First-principles data

Q: What does r²SCAN + T-matrix and Boltzmann transport give for a Mn_Si center in 4H-silicon carbide (orientation-averaged, quasicubic silicon position in the 4H lattice, net charge -2, 5 unpaired e⁻, free-carrier scattering not included) (remark: this method missed its lab check on dopants that give free carriers; the defect's scattering is probably a little low; leaves out scattering by the defect's spin or reorientation)?
A: The phonon thermal conductivity at 300 K and a defect density of 1 × 10¹⁷ cm⁻³ is 427 W/mK, the lattice thermal conductivity κ_L (300 K, 1e18 defects/cm³) is 415 W/mK, the lattice thermal conductivity at 300 K for a defect concentration of 1 × 10¹⁹ cm⁻³ is 349 W/mK, the 300 K lattice thermal conductivity at a defect density of 1E20 cm-3 is 209 W/mK and the lattice thermal conductivity (LTC) with 1 × 10^21 defects/cm^3 at T = 300 K is 96.9 W/mK.